DFT results

monoclinic zirconium boride Zr2B [C2/m, #12] by r2SCAN → elastic constant (C44) 96.5 GPa, elastic constant (C55) 62.0 GPa, elastic constant (C66) 60.2 GPa, elastic constant (C15) 12.2 GPa, elastic constant (C25) 5.3 GPa, elastic constant (C35) -3.2 GPa
orthorhombic yttrium copper sulfide YCuS2 [P212121, #19] by r2SCAN → elastic constant (C44) 40.4 GPa, elastic constant (C55) 45.3 GPa, elastic constant (C66) 45.0 GPa
AgAuF5 [C2/c] by r2SCAN+rVV10 → elastic constant (C46) -3.5 GPa
orthorhombic intermetallic MgPt2Zn5 [Immm, #71] by r2SCAN (remark: elastically unstable) → elastic constant (C44) -14.7 GPa, elastic constant (C55) 45.3 GPa, elastic constant (C66) 19.7 GPa
CaAl4O7 [C2/c] by r2SCAN → elastic constant (C46) 10.9 GPa
CrFeB [Ima2] by r2SCAN → elastic constant (C44) 177 GPa, elastic constant (C55) 196 GPa, elastic constant (C66) 182 GPa
monoclinic C12H11IN2S [Cc, #9] by r2SCAN+rVV10 → elastic constant (C11) 18.4 GPa, elastic constant (C12) 6.7 GPa, elastic constant (C13) 9.1 GPa, elastic constant (C22) 27.5 GPa, elastic constant (C23) 6.7 GPa, elastic constant (C33) 14.9 GPa
orthorhombic barium yttrium silicide BaYSi2 [Cmcm, #63] by r2SCAN → elastic constant (C44) 30.8 GPa, elastic constant (C55) 54.4 GPa, elastic constant (C66) 37.5 GPa